When near-interface N_O plus F in an a-Al<sub>2</sub>O<sub>3</sub>/a-InGaZnO<sub>4</sub> stack (2.5 angstroms inside the InGaZnO<sub>4</sub> (amorphous) from interface 1) is calculated with HSE (remark: one site in one model; this method missed its lab check), the isotropic part of the 14N hyperfine tensor at the atom with the largest spin, charge state +3 is 41.9 MHz.
We ran HSE on a near-interface Ga vacancy, Al<sub>2</sub>SiO<sub>5</sub> on (0001) GaN (GaN side of interface 1, the Ga-face (0001) of GaN facing Al<sub>2</sub>SiO<sub>5</sub>, 3.5 Å in, 4 N neighbours) (remark: one site in one model; the defect moves or rebonds away from this site; this method missed its lab check) and found that its isotropic part of the 14N hyperfine tensor at the atom with the largest spin, charge state +2 is 52.2 MHz.
We ran HSE on a near-interface Ga vacancy, HfO<sub>2</sub> on (0001) GaN (GaN side of interface 1, the Ga-face (0001) of GaN facing HfO<sub>2</sub>, 3.5 Å in, 4 N neighbours) (remark: one site in one model; the defect moves or rebonds away from this site; this method missed its lab check) and found that its isotropic part of the 14N hyperfine tensor at the atom with the largest spin, charge state +2 is 49.9 MHz.
When an O vacancy with 2 N in place of 2 O beside it near the interface of amorphous Al2O3 on β-Ga2O3(-201) (at a depth of 1.1 Å inside the β-Ga<sub>2</sub>O<sub>3</sub>, measured from interface 1) is calculated with HSE (remark: one site in one model; involves a charge at which two N have bonded as N2 or its anion; the defect moves or rebonds away from this site; this method missed its lab check), the isotropic part of the 14N hyperfine tensor at the atom with the largest spin, charge state +3 is 31.4 MHz.
When missing O atom with N added, near the boundary of amorphous HfO<sub>2</sub> on amorphous SiO<sub>2</sub> (model 2) (1.0 angstroms inside the HfO<sub>2</sub> (amorphous) from interface 1) is calculated with HSE (remark: one site in one model; this method missed its lab check), the isotropic part of the 14N hyperfine tensor at the atom with the largest spin, charge state 0 is 22.9 MHz.
When an Al vacancy in the interfacial region of pseudomorphic Al<sub>0.5</sub>Ga<sub>0.5</sub>N on GaN(0001) (distance 4.1 Å into the Al<sub>0.5</sub>Ga<sub>0.5</sub>N from interface 1, Ga-face GaN(0001) against Al<sub>0.5</sub>Ga<sub>0.5</sub>N, site coordinated by 4 N) is calculated with HSE (remark: one site in one model; the defect moves or rebonds away from this site; this method missed its lab check), the isotropic part of the 14N hyperfine tensor at the atom with the largest spin, charge state +4 is 30.4 MHz.
When N on O's site near the interface of amorphous HfO2 on amorphous InGaZn4O7 (4.0 Å into the amorphous InGaZn4O7 from interface 2, at a site bonded to 1 Ga + 2 Zn) is calculated with HSE (remark: one site in one model; this method missed its lab check), the isotropic part of the 14N hyperfine tensor at the atom with the largest spin, charge state +2 is 31.3 MHz.
We ran HSE on N on O's site with added F near the interface of amorphous SiO2 on amorphous InGaZnO4 (3.0 Å into the amorphous InGaZnO4 from interface 1) (remark: one site in one model; its depth differs with its charge; this method missed its lab check) and found that its isotropic part of the 14N hyperfine tensor at the atom with the largest spin, charge state +2 is 20.8 MHz.
We ran HSE on V_Ga near the interface of pseudomorphic Al<sub>0.25</sub>Ga<sub>0.75</sub>N on GaN(0001) (GaN side of interface 1, the Ga-face (0001) of GaN facing Al<sub>0.25</sub>Ga<sub>0.75</sub>N, 3.6 Å in, 4 N neighbours) (remark: one site in one model; this method missed its lab check) and found that its isotropic part of the 14N hyperfine tensor at the atom with the largest spin, charge state -1 is 18.8 MHz.
When a single oxygen vacancy flanked by 2 N that substitute for 2 O, near the interface of amorphous HfO<sub>2</sub> on amorphous In<sub>2</sub>O<sub>3</sub> (1.3 angstroms inside the In<sub>2</sub>O<sub>3</sub> (amorphous) from interface 1) is calculated with HSE (remark: one site in one model; the defect moves or rebonds away from this site; this method missed its lab check), the isotropic part of the 14N hyperfine tensor at the atom with the largest spin, charge state +5 is 49.7 MHz.